Computed values

double perovskite Sr2CrSbO6 [C2/m, No. 12] was studied in PBEsol+SOC, where its net magnetic moment equals 0.30 μB/atom.
Within DFT (LDA), BaRhCoP2 [I-4m2, No. 119] (at the lattice parameters of BaRhCoAs2) is found to have a net magnetic moment of 0.11 μB/atom.
Within MN15-L, Ti2FeIr2PdAl2 [P-4m2, No. 115] is found to have a net magnetic moment of 0.13 μB/atom.
Within HISS, ilmenite-type sodium manganese trichloride is found to have a net magnetic moment of 1.00 μB/atom.